Simulation summary

compound; space group; theory; bulk modulus [GPa]; lab value
AlWTaTi; F-43m; PET-OMAD-S (machine-learned potential); 175; -
PtNb; P4/mmm; DFT-PBEsol; 257; -
Ru2SrSiP; I4mm; DFT-PBEsol; 95; -
CGe3Si8; P3m1; DFT-PBEsol; 92; -
Cd2Sn3O8; C2/m; DFT-PBEsol; 112; -
ordered ReS1.5Te0.5; Pm; rVV10; 51; -
rock-salt calcium oxide; -; AFQMC; 118; bulk modulus 111 GPa (300 K)
SrLa2Al2; Cmmm; DFT-PBEsol; 28; -
NbTiCN; P4/mmm; DFT-PBEsol; 308; -
ZnCdMgTe3; Imm2; PET-MAD-S 1.6 (machine-learned potential); 40; -
Hg2GeTe4; I-42m; DFT-PBEsol; 25; -
SrCd4O5; I4/m; DFT-PBEsol; 129; -